DFT results

According to DFT (LDA), In4GaB2N7 [Imm2] has a harmonic average of the effective mass of holes over crystal directions of 1.001 mₑ.
According to mBJ, Sn₃P₄ [P4̄3m, No. 215] has an absorption edge at α = 10 μm⁻¹ of 1.914 eV, a reflectivity at 589 nm of 38.89 %, a real refractive index (589 nm) of 4.180, a k at 589 nm of 0.727, a real refractive index (193 nm) of 1.304 and a k at 193 nm of 2.551.
At the DFT-r2SCAN level, TiP-type HfAs (under biaxial strain of +3% in the (0001) plane, other dimensions fixed) shows a reflectivity at 589 nm of 49.33 %, a real refractive index (589 nm) of 2.574, a k at 589 nm of 2.747, a real refractive index (193 nm) of 1.874 and a k at 193 nm of 2.332.
At the rev-vdW-DF2 level, AlInSe₃ [Cmc2₁, No. 36] (under biaxial strain of -1.5% in the (010) plane) shows an atomic volume of 25.5 Å3/atom.